Formula; Symmetry; System; Method; Remark; Result
Hf3SnSe8; P2/m; two-dimensional crystal, number of layers: 2; HISS; -; calculated minimum direct energy gap 1.273 eV
BaAu6Ge(10-10) surface; R-3m; 9.8-Å-thick slab; r²SCAN; -; density of states N(E) averaged over approximately EF ± 0.2 eV 0.273 states/eV per atom
Ba2CaReO6(100) surface; I4/m; 11.8-Å-thick slab; MGGAC; -; vacuum work function 2.72 eV
Mg7Au; Fm-3m; substitutional Cd on the Mg site (next to 12 Mg), 1 of 56 replaced; r²SCAN+rVV10; doubtful; density of states N(E) averaged over approximately EF ± 0.4 eV 0.450 states/eV per atom
MoPtNi2(100) surface; I-4m2; 7.3-Å-thick slab; r²SCAN; -; vacuum work function 5.03 eV
SrPd2Zn; C2/m; neutral Zn self-interstitial, simulation box of 36 atoms; r²SCAN+SOC; -; density of states N(E) averaged over approximately EF ± 0.4 eV 0.326 states/eV per atom
BaLaMn2S5; P4/mmm; substitutional I on the S site (site 2 of 2), 1 of 20 replaced; HSE06; "not the ground state; doubtful: it includes the strain energy of another functional's geometry"; substitutional energy 0.06 eV
TaMo3S4Te4; Pm; Sb substituting for Te (site 3 of 4), 1 in 8; PET-OMAD-S (machine-learned potential); doubtful: it includes the strain energy of another functional's geometry; substitutional energy 0.97 eV
Zr2V3Ru; P6_3/mmc; substitutional Ti on the Zr site, 1 of 12 replaced; r²SCAN+SOC; -; density of states N(E) averaged over approximately EF ± 0.4 eV 0.953 states/eV per atom
Ta5Mo4; I4/mmm; -; HSE06; -; calculated bandgap energy 0.00 eV
ordered AlP0.25As0.75(11-20) surface; P3m1; 7.9-Å-thick slab; HSE06; -; "mean nearest-neighbor separation 2.387 Å; film thickness (nucleus to nucleus) 6.472 Å; shortest interatomic contact 2.297 Å"
ZrTa5Al2C4; P-3m1; substitutional Ti on the Ta site (site 3 of 3), 1 of 20 replaced; optPBE-vdW; -; density of states N(E) averaged over approximately EF ± 0.4 eV 0.285 states/eV per atom